DFT results

DFT (LDA) run on Pb4Hg2Se5Te (P-3m1) (remark: doubtful: it includes the strain energy of another functional's geometry) finished: energy of formation = -0.37 eV per atom
DFT (r2SCAN) run on K2CaCdBiSb (I212121, no. 24) finished: energy of formation = -0.75 eV per atom